Calculated properties

LDA predicts that Sr-Sn co-doped wurtzite AlN with 8.33% Sr and 8.33% Sn on the cation sites (single-domain, fully relaxed Al₄₀Sr₄Sn₄N₄₈ supercell, one special quasi-random structure) (remark: the same calculation in r2SCAN+rVV10 missed its lab check) has a piezoelectric constant d33 of 7.0 pm/V, a piezoelectric constant d31 of -3.1 pm/V, a piezoelectric constant d15 of -5.0 pm/V and a piezoelectric constant d33,f of a clamped film (along c) of 4.76 pm/V.